DFT results

compound; symmetry; functional; remark; result
Fm-3m Au(100)/Pm-3m Mg3NF3(100) interface; -; r2SCAN+rVV10 with HSE06 band edges; this method failed a lab check: a barrier's change between two metals on one substrate; "electron barrier height 2.84 eV; hole barrier height 2.64 eV"
P63/mmc Ti3Al(0001)/P42/mnm MoO2(101) stack; -; r2SCAN+rVV10; -; "work of separation 4.65 J m⁻²; minimum distance across the interface d_min 2.02 Å"
trigonal NTi6; P-31m; r²SCAN; -; magnetic moment per atom 0.00 Bohr magnetons per atom
Fm-3m LiH(100) on P-3m1 TiS2(0001); -; r2SCAN+rVV10; -; "work of separation 0.383 J m⁻²; minimum distance across the interface d_min 2.66 Å; interface dipole (ID) -1.05 eV"
junction between YxBi1−xScO3 (x = 0.5) and BaxSr1−xTiO3 (x = 0.5) on K0.5Ag0.5NbO3(001); -; a dielectric-dependent hybrid with spin–orbit coupling; this method failed a lab check: barrier for electrons; Ec(Ba0.5Sr0.5TiO3) - Ec(Y0.5Bi0.5ScO3) -1.55 eV
Fm-3m Co2MnSi(111) on Fd-3m NdMg2(111); -; r2SCAN+rVV10; -; "work of separation 3.16 J m⁻²; minimum distance across the interface d_min 2.48 Å; V_CPD 0.764 eV"
pyrochlore Bi2Sn2O7; Fd-3m; r²SCAN; -; K0 176 GPa
R-3m NaTlO2(10-14)/Aea2 Si2CN4(100) interface; -; r2SCAN+rVV10 with HSE06 band edges; -; "Ev(NaTlO2) - Ev(Si2CN4) -1.10 eV; Ec(NaTlO2) - Ec(Si2CN4) -5.04 eV"
Pnma LaGaO3(001) on F-43m AlSb(110); -; r2SCAN+rVV10 with HSE06 band edges; -; "Ev(LaGaO3) - Ev(AlSb) -3.33 eV; Ec(LaGaO3) - Ec(AlSb) 0.616 eV"
P6/mmm ZrB2(0001)/F-43m InP(111)B interface; -; r2SCAN+rVV10 with HSE06 band edges; this method failed a lab check: a barrier's change between two metals on one substrate; "electron barrier height 0.287 eV; hole barrier height 1.09 eV"
TiSi2 on InGaAs2(110); -; r2SCAN with HSE06 band edges; "this method failed a lab check: a barrier's change between two contacts on one III–V crystal; this method failed a lab check: a barrier's change between two nitrides or other such compounds on Si or Ge"; "electron barrier height -0.141 eV; hole barrier height 0.660 eV"
P63/mmc AgCoO2(0001)/P63/mmc InGaO3(0001) stack; -; r2SCAN+rVV10; -; "work of separation 0.936 J m⁻²; minimum distance across the interface d_min 2.06 Å; interface dipole (ID) 0.0155 eV"